Relaxed structures from a DFT study of an adlayer of atomic Al on Al/Cu-terminated θ-CuAl2(101)

They can include metastable forms and reference structures, such as a clean host or a free molecule. Learned potentials proposed many of the starting structures, and made any amorphous part.

A slab (Al49Cu24), relaxed in rev-vdW-DF2 with the first 30 atoms held:
73
Lattice="12.0884 0 0 -3.0221 11.6434 0 0 0 22.5" pbc="T T F"
Al 3.979 2.763 6
Al 10.023 2.763 6
Al 0.957 6.644 6
Al 7.001 6.644 6
Al -2.065 10.525 6
Al 3.979 10.525 6
Cu 0 1.254 6.348
Cu 6.044 1.254 6.348
Cu 3.022 5.135 6.348
Cu 9.066 5.135 6.348
Cu 0 9.016 6.348
Cu 6.044 9.016 6.348
Al 0.957 3.626 6.696
Al 7.001 3.626 6.696
Al 3.979 7.507 6.696
Al 10.023 7.507 6.696
Al 0.957 11.388 6.696
Al 7.001 11.388 6.696
Al 2.065 1.235 7.896
Al 8.11 1.235 7.896
Al -0.957 5.116 7.896
Al 5.088 5.116 7.896
Al 2.065 8.997 7.896
Al 8.11 8.997 7.896
Cu 3.022 3.607 8.244
Cu 9.066 3.607 8.244
Cu 0 7.488 8.244
Cu 6.044 7.488 8.244
Cu 3.022 11.369 8.244
Cu 9.066 11.369 8.244
Al 5.067 2.075 8.588
Al 11.111 2.079 8.607
Al 2.045 5.957 8.588
Al 8.085 5.955 8.599
Al -0.983 9.838 8.587
Al 5.068 9.849 8.585
Al 3.981 7.465 9.73
Al 0.965 11.323 9.743
Al 0.963 3.569 9.767
Al 7.016 3.568 9.774
Al 10.038 7.446 9.763
Al 7.009 11.332 9.763
Cu 3.007 9.811 10.147
Cu 9.051 2.046 10.151
Cu 3.002 2.053 10.156
Cu -0.011 5.923 10.156
Cu 6.028 5.918 10.171
Cu 9.046 9.805 10.156
Al 4.014 4.42 10.354
Al 0.961 0.492 10.503
Al 7.044 0.481 10.5
Al 10.007 4.388 10.494
Al 0.957 8.272 10.495
Al 7.004 8.258 10.507
Al 5.072 1.949 11.602
Al -1.012 9.736 11.648
Al 11.059 2.009 11.674
Al 2.012 5.894 11.667
Al 8.053 5.867 11.656
Al 5.042 9.755 11.653
Cu 3.034 0.398 12.003
Cu 9.092 0.422 12.046
Cu -0.031 4.313 12.02
Cu 3.026 8.199 12.021
Cu 9.072 8.178 12.036
Cu 6.014 4.291 12.107
Al 7.738 2.527 12.348
Al 4.727 6.495 12.322
Al 1.652 10.272 12.339
Al 7.701 10.271 12.348
Al 1.586 2.483 12.35
Al -1.381 6.393 12.36
Al 3.689 4.021 13.06

A slab (Al51Cu24), relaxed in rev-vdW-DF2 with the first 30 atoms held:
75
Lattice="12.0884 0 0 -3.0221 11.6434 0 0 0 22.5" pbc="T T F"
Al 3.979 2.763 6
Al 10.023 2.763 6
Al 0.957 6.644 6
Al 7.001 6.644 6
Al -2.065 10.525 6
Al 3.979 10.525 6
Cu 0 1.254 6.348
Cu 6.044 1.254 6.348
Cu 3.022 5.135 6.348
Cu 9.066 5.135 6.348
Cu 0 9.016 6.348
Cu 6.044 9.016 6.348
Al 0.957 3.626 6.696
Al 7.001 3.626 6.696
Al 3.979 7.507 6.696
Al 10.023 7.507 6.696
Al 0.957 11.388 6.696
Al 7.001 11.388 6.696
Al 2.065 1.235 7.896
Al 8.11 1.235 7.896
Al -0.957 5.116 7.896
Al 5.088 5.116 7.896
Al 2.065 8.997 7.896
Al 8.11 8.997 7.896
Cu 3.022 3.607 8.244
Cu 9.066 3.607 8.244
Cu 0 7.488 8.244
Cu 6.044 7.488 8.244
Cu 3.022 11.369 8.244
Cu 9.066 11.369 8.244
Al 5.053 2.069 8.615
Al 11.117 2.078 8.605
Al 2.036 5.951 8.592
Al 8.089 5.955 8.584
Al -0.984 9.849 8.581
Al 5.064 9.852 8.609
Al 3.969 7.479 9.728
Al 10.031 7.455 9.721
Al 0.976 3.577 9.812
Al 7.016 3.568 9.78
Al 0.967 11.331 9.77
Al 7.015 11.333 9.754
Cu 9.042 9.797 10.138
Cu 2.993 2.046 10.194
Cu 9.05 2.055 10.174
Cu -0.006 5.928 10.182
Cu 6.039 5.93 10.16
Cu 2.999 9.826 10.16
Al 1.005 0.505 10.376
Al 3.995 4.423 10.385
Al 10.048 4.434 10.358
Al 6.986 0.505 10.501
Al 0.966 8.282 10.502
Al 6.986 8.29 10.512
Al 11.133 1.964 11.627
Al 5 1.983 11.707
Al 2.025 5.896 11.678
Al 8.057 5.879 11.668
Al -1.028 9.706 11.674
Al 5.015 9.742 11.71
Cu 9.032 0.39 11.998
Cu 3.009 8.207 12.042
Cu 9.043 8.163 11.995
Cu 2.992 0.389 12.101
Cu -0.064 4.314 12.095
Cu 5.994 4.33 12.073
Al -1.302 6.523 12.334
Al 4.785 6.586 12.289
Al 7.72 10.299 12.347
Al 7.647 2.484 12.367
Al 1.676 10.286 12.357
Al 1.774 2.659 12.46
Al 0.699 0.234 13.092
Al 9.738 4.042 13.084
Al 3.781 4.222 13.162

A slab (Al51Cu24), relaxed in rev-vdW-DF2 with the first 30 atoms held:
75
Lattice="12.0884 0 0 -3.0221 11.6434 0 0 0 22.5" pbc="T T F"
Al 3.979 2.763 6
Al 10.023 2.763 6
Al 0.957 6.644 6
Al 7.001 6.644 6
Al -2.065 10.525 6
Al 3.979 10.525 6
Cu 0 1.254 6.348
Cu 6.044 1.254 6.348
Cu 3.022 5.135 6.348
Cu 9.066 5.135 6.348
Cu 0 9.016 6.348
Cu 6.044 9.016 6.348
Al 0.957 3.626 6.696
Al 7.001 3.626 6.696
Al 3.979 7.507 6.696
Al 10.023 7.507 6.696
Al 0.957 11.388 6.696
Al 7.001 11.388 6.696
Al 2.065 1.235 7.896
Al 8.11 1.235 7.896
Al -0.957 5.116 7.896
Al 5.088 5.116 7.896
Al 2.065 8.997 7.896
Al 8.11 8.997 7.896
Cu 3.022 3.607 8.244
Cu 9.066 3.607 8.244
Cu 0 7.488 8.244
Cu 6.044 7.488 8.244
Cu 3.022 11.369 8.244
Cu 9.066 11.369 8.244
Al 5.064 2.08 8.592
Al 11.124 2.088 8.601
Al 2.058 5.969 8.601
Al 8.086 5.961 8.592
Al -0.98 9.843 8.592
Al 5.08 9.85 8.601
Al 0.975 3.581 9.781
Al 7.024 3.563 9.765
Al 10.046 7.445 9.765
Al 3.997 7.462 9.781
Al 0.979 11.326 9.765
Al 7.019 11.344 9.781
Cu 3.009 2.04 10.151
Cu 9.067 2.06 10.158
Cu 0.001 5.941 10.158
Cu 6.031 5.921 10.151
Cu 3.023 9.822 10.158
Cu 9.053 9.802 10.151
Al 0.976 0.546 10.394
Al 3.998 4.428 10.394
Al 7.02 8.309 10.394
Al 7 0.522 10.504
Al 10.022 4.404 10.505
Al 0.956 8.284 10.505
Al 5.023 2.001 11.665
Al 11.127 2.016 11.676
Al 2.061 5.898 11.676
Al 8.045 5.882 11.665
Al -1.021 9.763 11.665
Al 5.083 9.779 11.676
Cu 9.056 0.445 12.021
Cu -0.01 4.327 12.021
Cu 3.012 8.208 12.021
Cu 3.03 0.422 12.066
Cu 6.053 4.303 12.066
Cu 9.075 8.184 12.066
Al 7.729 2.53 12.36
Al 1.84 2.728 12.399
Al -1.337 6.411 12.36
Al 4.863 6.609 12.399
Al 1.685 10.292 12.36
Al 7.885 10.491 12.399
Al 0.807 0.371 13.142
Al 3.829 4.252 13.142
Al 6.852 8.134 13.142

A slab (Al51Cu24), relaxed in rev-vdW-DF2 with the first 30 atoms held:
75
Lattice="12.0884 0 0 -3.0221 11.6434 0 0 0 22.5" pbc="T T F"
Al 3.979 2.763 6
Al 10.023 2.763 6
Al 0.957 6.644 6
Al 7.001 6.644 6
Al -2.065 10.525 6
Al 3.979 10.525 6
Cu 0 1.254 6.348
Cu 6.044 1.254 6.348
Cu 3.022 5.135 6.348
Cu 9.066 5.135 6.348
Cu 0 9.016 6.348
Cu 6.044 9.016 6.348
Al 0.957 3.626 6.696
Al 7.001 3.626 6.696
Al 3.979 7.507 6.696
Al 10.023 7.507 6.696
Al 0.957 11.388 6.696
Al 7.001 11.388 6.696
Al 2.065 1.235 7.896
Al 8.11 1.235 7.896
Al -0.957 5.116 7.896
Al 5.088 5.116 7.896
Al 2.065 8.997 7.896
Al 8.11 8.997 7.896
Cu 3.022 3.607 8.244
Cu 9.066 3.607 8.244
Cu 0 7.488 8.244
Cu 6.044 7.488 8.244
Cu 3.022 11.369 8.244
Cu 9.066 11.369 8.244
Al 5.062 2.083 8.602
Al 11.106 2.073 8.585
Al 2.042 5.96 8.617
Al 8.083 5.958 8.587
Al -0.986 9.837 8.595
Al 5.067 9.845 8.598
Al 0.952 3.595 9.744
Al 10.022 7.471 9.739
Al 7.021 3.558 9.763
Al 3.99 7.459 9.767
Al 0.977 11.34 9.771
Al 7.013 11.333 9.772
Cu 3.006 2.053 10.167
Cu 9.058 2.054 10.173
Cu -0.022 5.94 10.177
Cu 6.023 5.918 10.15
Cu 3.009 9.808 10.167
Cu 9.041 9.816 10.185
Al 1.02 0.517 10.386
Al 10.072 4.424 10.357
Al 7.004 8.33 10.371
Al 6.998 0.505 10.494
Al 3.947 4.397 10.508
Al 0.939 8.278 10.504
Al 8.059 5.852 11.643
Al 5.022 1.985 11.671
Al 11.116 1.965 11.651
Al 1.997 5.874 11.696
Al -1.032 9.736 11.695
Al 5.039 9.755 11.701
Cu 9.04 0.4 12.002
Cu 5.995 4.279 11.992
Cu 2.976 8.181 12.029
Cu 3.025 0.429 12.101
Cu -0.048 4.326 12.109
Cu 9.01 8.179 12.076
Al 1.777 2.698 12.29
Al 4.664 6.42 12.349
Al -1.294 6.534 12.323
Al 7.64 2.482 12.373
Al 1.686 10.295 12.365
Al 7.814 10.427 12.474
Al 9.734 4.06 13.085
Al 6.733 7.989 13.078
Al 0.789 0.325 13.164

A slab (Al51Cu24), relaxed in rev-vdW-DF2 with the first 30 atoms held:
75
Lattice="12.0884 0 0 -3.0221 11.6434 0 0 0 22.5" pbc="T T F"
Al 3.979 2.763 6
Al 10.023 2.763 6
Al 0.957 6.644 6
Al 7.001 6.644 6
Al -2.065 10.525 6
Al 3.979 10.525 6
Cu 0 1.254 6.348
Cu 6.044 1.254 6.348
Cu 3.022 5.135 6.348
Cu 9.066 5.135 6.348
Cu 0 9.016 6.348
Cu 6.044 9.016 6.348
Al 0.957 3.626 6.696
Al 7.001 3.626 6.696
Al 3.979 7.507 6.696
Al 10.023 7.507 6.696
Al 0.957 11.388 6.696
Al 7.001 11.388 6.696
Al 2.065 1.235 7.896
Al 8.11 1.235 7.896
Al -0.957 5.116 7.896
Al 5.088 5.116 7.896
Al 2.065 8.997 7.896
Al 8.11 8.997 7.896
Cu 3.022 3.607 8.244
Cu 9.066 3.607 8.244
Cu 0 7.488 8.244
Cu 6.044 7.488 8.244
Cu 3.022 11.369 8.244
Cu 9.066 11.369 8.244
Al 5.048 2.077 8.58
Al 11.113 2.073 8.587
Al 8.073 5.946 8.584
Al 2.053 5.959 8.617
Al 5.057 9.847 8.575
Al -0.972 9.856 8.587
Al 10.039 7.489 9.729
Al 6.993 11.337 9.728
Al 6.991 3.535 9.765
Al 0.965 3.576 9.788
Al 3.997 7.452 9.789
Al 0.979 11.329 9.771
Cu 9.05 2.04 10.143
Cu 2.981 2.042 10.156
Cu -0.013 5.911 10.153
Cu 6.015 5.921 10.178
Cu 3.023 9.791 10.171
Cu 9.049 9.838 10.152
Al 10.112 4.343 10.409
Al 7 8.357 10.375
Al 0.949 0.518 10.516
Al 7.037 0.479 10.497
Al 3.932 4.379 10.499
Al 0.973 8.246 10.498
Al 8.181 5.956 11.444
Al 5.028 1.932 11.624
Al -0.983 9.776 11.622
Al 11.057 1.963 11.7
Al 1.988 5.859 11.717
Al 5.023 9.734 11.753
Cu 3.026 0.417 12.041
Cu 9.059 0.404 12.017
Cu 5.938 4.224 12.014
Cu 9.109 8.257 12.046
Cu 2.999 8.164 12.054
Cu -0.075 4.313 12.161
Al -1.151 6.641 12.303
Al 7.752 10.377 12.33
Al 1.656 2.528 12.359
Al 7.699 2.504 12.364
Al 4.674 6.371 12.428
Al 1.668 10.278 12.371
Al 6.875 7.93 13.146
Al 9.65 4.308 13.204
Al 7.066 5.28 13.892

A slab (Al54Cu24), relaxed in rev-vdW-DF2 with the first 30 atoms held:
78
Lattice="12.0884 0 0 -3.0221 11.6434 0 0 0 22.5" pbc="T T F"
Al 3.979 2.763 6
Al 10.023 2.763 6
Al 0.957 6.644 6
Al 7.001 6.644 6
Al -2.065 10.525 6
Al 3.979 10.525 6
Cu 0 1.254 6.348
Cu 6.044 1.254 6.348
Cu 3.022 5.135 6.348
Cu 9.066 5.135 6.348
Cu 0 9.016 6.348
Cu 6.044 9.016 6.348
Al 0.957 3.626 6.696
Al 7.001 3.626 6.696
Al 3.979 7.507 6.696
Al 10.023 7.507 6.696
Al 0.957 11.388 6.696
Al 7.001 11.388 6.696
Al 2.065 1.235 7.896
Al 8.11 1.235 7.896
Al -0.957 5.116 7.896
Al 5.088 5.116 7.896
Al 2.065 8.997 7.896
Al 8.11 8.997 7.896
Cu 3.022 3.607 8.244
Cu 9.066 3.607 8.244
Cu 0 7.488 8.244
Cu 6.044 7.488 8.244
Cu 3.022 11.369 8.244
Cu 9.066 11.369 8.244
Al 5.072 2.089 8.594
Al 11.116 2.089 8.594
Al 2.049 5.97 8.594
Al 8.094 5.97 8.594
Al -0.973 9.851 8.594
Al 5.072 9.852 8.594
Al 0.984 3.582 9.784
Al 7.029 3.582 9.784
Al 4.006 7.463 9.784
Al 10.051 7.463 9.784
Al 0.985 11.344 9.784
Al 7.029 11.344 9.784
Cu 3.017 2.058 10.163
Cu 9.061 2.058 10.163
Cu -0.005 5.939 10.163
Cu 6.039 5.939 10.163
Cu 3.017 9.82 10.163
Cu 9.061 9.82 10.163
Al 0.96 0.571 10.395
Al 7.004 0.57 10.395
Al 3.982 4.453 10.395
Al 10.027 4.452 10.394
Al 0.96 8.332 10.395
Al 7.004 8.334 10.394
Al 5.045 2.003 11.721
Al 11.088 2.003 11.722
Al 2.022 5.884 11.722
Al 8.068 5.885 11.72
Al -0.999 9.765 11.72
Al 5.044 9.766 11.722
Cu 2.992 0.432 12.026
Cu 9.035 0.432 12.026
Cu -0.031 4.313 12.026
Cu 6.013 4.314 12.026
Cu 2.991 8.194 12.026
Cu 9.036 8.194 12.026
Al 1.857 2.739 12.415
Al 7.901 2.74 12.415
Al -1.164 6.62 12.415
Al 4.879 6.62 12.415
Al 1.858 10.502 12.415
Al 7.901 10.501 12.415
Al 0.817 0.383 13.159
Al 6.861 0.385 13.159
Al 3.839 4.265 13.159
Al 9.883 4.265 13.16
Al 0.817 8.148 13.159
Al 6.861 8.146 13.159

A slab (Al54Cu24), relaxed in rev-vdW-DF2 with the first 30 atoms held:
78
Lattice="12.0884 0 0 -3.0221 11.6434 0 0 0 22.5" pbc="T T F"
Al 3.979 2.763 6
Al 10.023 2.763 6
Al 0.957 6.644 6
Al 7.001 6.644 6
Al -2.065 10.525 6
Al 3.979 10.525 6
Cu 0 1.254 6.348
Cu 6.044 1.254 6.348
Cu 3.022 5.135 6.348
Cu 9.066 5.135 6.348
Cu 0 9.016 6.348
Cu 6.044 9.016 6.348
Al 0.957 3.626 6.696
Al 7.001 3.626 6.696
Al 3.979 7.507 6.696
Al 10.023 7.507 6.696
Al 0.957 11.388 6.696
Al 7.001 11.388 6.696
Al 2.065 1.235 7.896
Al 8.11 1.235 7.896
Al -0.957 5.116 7.896
Al 5.088 5.116 7.896
Al 2.065 8.997 7.896
Al 8.11 8.997 7.896
Cu 3.022 3.607 8.244
Cu 9.066 3.607 8.244
Cu 0 7.488 8.244
Cu 6.044 7.488 8.244
Cu 3.022 11.369 8.244
Cu 9.066 11.369 8.244
Al 5.069 2.083 8.575
Al 11.11 2.076 8.576
Al 2.049 5.973 8.604
Al 8.076 5.967 8.579
Al -0.96 9.863 8.593
Al 5.063 9.853 8.585
Al 0.952 3.596 9.738
Al 7.007 3.556 9.78
Al 4.007 7.467 9.779
Al 10.056 7.483 9.764
Al 0.988 11.348 9.797
Al 7.023 11.329 9.794
Cu 9.074 2.041 10.157
Cu 3.011 2.075 10.157
Cu -0.018 5.922 10.151
Cu 6.016 5.93 10.166
Cu 3.026 9.803 10.18
Cu 9.073 9.862 10.172
Al 7.055 0.519 10.389
Al 0.967 0.601 10.377
Al 10.083 4.374 10.427
Al 0.997 8.283 10.408
Al 6.995 8.373 10.389
Al 3.921 4.433 10.509
Al 8.18 5.976 11.455
Al 5.085 1.965 11.626
Al -0.927 9.803 11.665
Al 11.063 2.004 11.755
Al 1.959 5.873 11.772
Al 5.054 9.738 11.77
Cu 9.053 0.422 12.04
Cu 5.939 4.255 12.008
Cu 9.106 8.258 12.002
Cu 3 0.491 12.051
Cu -0.071 4.336 12.108
Cu 3.019 8.171 12.064
Al 1.765 2.731 12.298
Al 7.888 2.735 12.38
Al 4.752 6.439 12.403
Al -1.094 6.68 12.396
Al 1.866 10.528 12.415
Al 7.841 10.433 12.484
Al 0.81 0.326 13.153
Al 6.874 0.383 13.166
Al 9.73 4.444 13.214
Al 6.899 8.014 13.15
Al 0.844 8.197 13.196
Al 7.029 5.378 13.868

A slab (Al54Cu24), relaxed in rev-vdW-DF2 with the first 30 atoms held:
78
Lattice="12.0884 0 0 -3.0221 11.6434 0 0 0 22.5" pbc="T T F"
Al 3.979 2.763 6
Al 10.023 2.763 6
Al 0.957 6.644 6
Al 7.001 6.644 6
Al -2.065 10.525 6
Al 3.979 10.525 6
Cu 0 1.254 6.348
Cu 6.044 1.254 6.348
Cu 3.022 5.135 6.348
Cu 9.066 5.135 6.348
Cu 0 9.016 6.348
Cu 6.044 9.016 6.348
Al 0.957 3.626 6.696
Al 7.001 3.626 6.696
Al 3.979 7.507 6.696
Al 10.023 7.507 6.696
Al 0.957 11.388 6.696
Al 7.001 11.388 6.696
Al 2.065 1.235 7.896
Al 8.11 1.235 7.896
Al -0.957 5.116 7.896
Al 5.088 5.116 7.896
Al 2.065 8.997 7.896
Al 8.11 8.997 7.896
Cu 3.022 3.607 8.244
Cu 9.066 3.607 8.244
Cu 0 7.488 8.244
Cu 6.044 7.488 8.244
Cu 3.022 11.369 8.244
Cu 9.066 11.369 8.244
Al 5.077 2.09 8.597
Al 11.118 2.081 8.607
Al 2.06 5.97 8.586
Al 8.081 5.961 8.569
Al 5.065 9.85 8.596
Al -0.973 9.857 8.595
Al 10.022 7.459 9.725
Al 0.983 3.589 9.784
Al 7.03 3.59 9.79
Al 3.997 7.465 9.775
Al 0.97 11.341 9.775
Al 7.022 11.336 9.793
Cu 3.016 2.036 10.143
Cu 9.061 9.815 10.149
Cu 9.036 2.059 10.186
Cu 0.011 5.945 10.17
Cu 6.051 5.946 10.172
Cu 2.995 9.82 10.154
Al 0.954 0.547 10.416
Al 6.976 0.583 10.373
Al 4.006 4.421 10.411
Al 10.056 4.439 10.411
Al 7.041 8.325 10.392
Al 0.921 8.308 10.516
Al 11.053 1.975 11.661
Al 2.08 5.899 11.694
Al 8.075 5.881 11.749
Al 5.053 9.711 11.68
Al 5.01 2.019 11.751
Al -1.055 9.778 11.751
Cu 2.941 0.433 12.045
Cu 8.974 0.38 12.036
Cu 6.045 4.327 12.033
Cu 2.979 8.187 11.995
Cu 9.068 8.206 12.047
Cu 0.026 4.361 12.078
Al -1.235 6.584 12.298
Al 1.991 2.813 12.364
Al 4.881 6.657 12.423
Al 1.656 10.319 12.356
Al 7.931 10.504 12.405
Al 7.847 2.681 12.46
Al 6.735 0.247 13.091
Al 0.751 0.5 13.237
Al 3.913 4.315 13.222
Al 6.883 8.148 13.165
Al 9.883 4.213 13.254
Al -0.096 2.876 14.204

A slab (Al57Cu24), relaxed in rev-vdW-DF2 with the first 30 atoms held:
81
Lattice="12.0884 0 0 -3.0221 11.6434 0 0 0 22.5" pbc="T T F"
Al 3.979 2.763 6
Al 10.023 2.763 6
Al 0.957 6.644 6
Al 7.001 6.644 6
Al -2.065 10.525 6
Al 3.979 10.525 6
Cu 0 1.254 6.348
Cu 6.044 1.254 6.348
Cu 3.022 5.135 6.348
Cu 9.066 5.135 6.348
Cu 0 9.016 6.348
Cu 6.044 9.016 6.348
Al 0.957 3.626 6.696
Al 7.001 3.626 6.696
Al 3.979 7.507 6.696
Al 10.023 7.507 6.696
Al 0.957 11.388 6.696
Al 7.001 11.388 6.696
Al 2.065 1.235 7.896
Al 8.11 1.235 7.896
Al -0.957 5.116 7.896
Al 5.088 5.116 7.896
Al 2.065 8.997 7.896
Al 8.11 8.997 7.896
Cu 3.022 3.607 8.244
Cu 9.066 3.607 8.244
Cu 0 7.488 8.244
Cu 6.044 7.488 8.244
Cu 3.022 11.369 8.244
Cu 9.066 11.369 8.244
Al 5.073 2.078 8.583
Al 11.117 2.1 8.586
Al 2.033 5.966 8.586
Al 8.098 5.959 8.571
Al -0.974 9.84 8.574
Al 5.062 9.846 8.578
Al 3.992 7.444 9.737
Al 7.003 11.337 9.746
Al 0.961 3.594 9.764
Al 7.011 3.573 9.77
Al 10.026 7.464 9.787
Al 0.973 11.329 9.763
Cu 9.063 2.041 10.144
Cu 2.987 2.054 10.147
Cu 6.022 5.917 10.142
Cu 3.022 9.786 10.148
Cu 9.037 9.81 10.143
Cu -0.02 5.943 10.159
Al 7.013 0.529 10.45
Al 10.013 4.439 10.424
Al 0.96 8.325 10.433
Al 0.919 0.537 10.508
Al 3.962 4.385 10.52
Al 6.961 8.288 10.514
Al 8.057 5.907 11.621
Al -1.01 9.785 11.638
Al 5.035 1.963 11.661
Al 1.991 5.867 11.74
Al 5.011 9.763 11.749
Al 11.059 2.016 11.75
Cu 2.981 0.42 11.989
Cu 6.014 4.298 12.048
Cu 3.049 8.145 12.042
Cu 9.077 0.426 12.061
Cu -0.035 4.328 12.05
Cu 9.023 8.222 12.062
Al 1.765 2.708 12.348
Al 4.777 6.448 12.332
Al 7.755 10.342 12.328
Al 8.021 2.751 12.359
Al -1.028 6.674 12.401
Al 2.045 10.567 12.375
Al 6.919 0.48 13.297
Al 9.909 4.386 13.253
Al 0.914 8.285 13.251
Al 3.437 1.659 14.165
Al 5.769 2.783 14.199
Al 7.267 4.817 14.186
Al 8.838 6.815 14.157
Al -1.674 8.771 14.186
Al -0.046 10.762 14.162

A slab (Al57Cu24), relaxed in rev-vdW-DF2 with the first 30 atoms held:
81
Lattice="12.0884 0 0 -3.0221 11.6434 0 0 0 22.5" pbc="T T F"
Al 3.979 2.763 6
Al 10.023 2.763 6
Al 0.957 6.644 6
Al 7.001 6.644 6
Al -2.065 10.525 6
Al 3.979 10.525 6
Cu 0 1.254 6.348
Cu 6.044 1.254 6.348
Cu 3.022 5.135 6.348
Cu 9.066 5.135 6.348
Cu 0 9.016 6.348
Cu 6.044 9.016 6.348
Al 0.957 3.626 6.696
Al 7.001 3.626 6.696
Al 3.979 7.507 6.696
Al 10.023 7.507 6.696
Al 0.957 11.388 6.696
Al 7.001 11.388 6.696
Al 2.065 1.235 7.896
Al 8.11 1.235 7.896
Al -0.957 5.116 7.896
Al 5.088 5.116 7.896
Al 2.065 8.997 7.896
Al 8.11 8.997 7.896
Cu 3.022 3.607 8.244
Cu 9.066 3.607 8.244
Cu 0 7.488 8.244
Cu 6.044 7.488 8.244
Cu 3.022 11.369 8.244
Cu 9.066 11.369 8.244
Al 5.082 2.091 8.586
Al 11.144 2.098 8.579
Al 2.049 5.958 8.58
Al 8.093 5.962 8.572
Al -0.978 9.853 8.582
Al 5.067 9.851 8.589
Al 0.986 3.552 9.814
Al 7.037 3.562 9.764
Al 10.048 7.439 9.774
Al 3.971 7.471 9.76
Al 7.024 11.34 9.763
Al 0.983 11.35 9.75
Cu 9.094 2.051 10.132
Cu 0.023 5.897 10.145
Cu 6.024 5.941 10.144
Cu 3.012 9.818 10.142
Cu 3.027 2.071 10.158
Cu 9.042 9.81 10.155
Al 0.943 0.577 10.443
Al 7.013 0.567 10.408
Al 10.079 4.386 10.446
Al 0.973 8.276 10.43
Al 6.977 8.34 10.413
Al 3.973 4.454 10.452
Al 8.086 5.837 11.642
Al -0.949 9.786 11.58
Al 5.051 2.005 11.724
Al 4.973 9.811 11.827
Al 11.101 1.964 11.858
Al 2.006 5.869 11.871
Cu 3.031 0.445 11.977
Cu 9.047 0.461 12.001
Cu 6.066 4.285 11.996
Cu 9.033 8.186 12.015
Cu 0.028 4.263 12.067
Cu 2.931 8.249 12.054
Al -1.002 6.629 12.339
Al 4.763 6.663 12.288
Al 8.018 2.79 12.406
Al 1.948 10.601 12.389
Al 7.889 10.555 12.387
Al 1.915 2.682 12.514
Al 6.915 0.481 13.204
Al 6.783 8.19 13.17
Al 1.007 0.149 13.309
Al 3.956 4.228 13.334
Al 9.945 4.323 13.267
Al 0.798 8.332 13.269
Al 6.537 5.577 14.075
Al -1.7 8.978 14.108
Al 8.99 6.729 14.22

A slab (Al57Cu24), relaxed in rev-vdW-DF2 with the first 30 atoms held:
81
Lattice="12.0884 0 0 -3.0221 11.6434 0 0 0 22.5" pbc="T T F"
Al 3.979 2.763 6
Al 10.023 2.763 6
Al 0.957 6.644 6
Al 7.001 6.644 6
Al -2.065 10.525 6
Al 3.979 10.525 6
Cu 0 1.254 6.348
Cu 6.044 1.254 6.348
Cu 3.022 5.135 6.348
Cu 9.066 5.135 6.348
Cu 0 9.016 6.348
Cu 6.044 9.016 6.348
Al 0.957 3.626 6.696
Al 7.001 3.626 6.696
Al 3.979 7.507 6.696
Al 10.023 7.507 6.696
Al 0.957 11.388 6.696
Al 7.001 11.388 6.696
Al 2.065 1.235 7.896
Al 8.11 1.235 7.896
Al -0.957 5.116 7.896
Al 5.088 5.116 7.896
Al 2.065 8.997 7.896
Al 8.11 8.997 7.896
Cu 3.022 3.607 8.244
Cu 9.066 3.607 8.244
Cu 0 7.488 8.244
Cu 6.044 7.488 8.244
Cu 3.022 11.369 8.244
Cu 9.066 11.369 8.244
Al 5.081 2.084 8.572
Al 11.106 2.094 8.576
Al 2.039 5.975 8.576
Al 8.103 5.965 8.572
Al -0.963 9.846 8.572
Al 5.062 9.857 8.576
Al 0.963 3.575 9.746
Al 3.986 7.456 9.746
Al 7.008 11.337 9.746
Al 7.011 3.576 9.781
Al 10.033 7.457 9.781
Al 0.967 11.338 9.781
Cu 3.007 2.049 10.147
Cu 6.029 5.93 10.147
Cu 9.052 9.811 10.147
Cu 9.065 2.041 10.154
Cu -0.002 5.922 10.154
Cu 3.02 9.803 10.154
Al 7.019 0.544 10.424
Al 10.041 4.425 10.424
Al 0.975 8.306 10.424
Al 0.947 0.517 10.514
Al 3.969 4.398 10.514
Al 6.992 8.279 10.514
Al 5.061 2.007 11.626
Al 8.082 5.889 11.626
Al -0.983 9.77 11.626
Al 11.079 1.988 11.726
Al 2.013 5.87 11.726
Al 5.035 9.751 11.726
Cu 9.094 0.411 12.065
Cu 3.009 0.462 12.069
Cu 0.028 4.292 12.064
Cu 6.031 4.343 12.068
Cu 3.05 8.173 12.065
Cu 9.054 8.225 12.068
Al 1.748 2.587 12.331
Al 4.77 6.468 12.331
Al 7.792 10.349 12.331
Al 8.034 2.753 12.367
Al -1.032 6.634 12.367
Al 1.99 10.515 12.367
Al 6.953 0.481 13.248
Al 9.975 4.363 13.249
Al 0.909 8.244 13.249
Al 5.723 2.979 14.126
Al 8.744 6.861 14.125
Al -0.322 10.742 14.126
Al 4.453 0.832 14.257
Al 7.475 4.714 14.256
Al -1.59 8.595 14.257
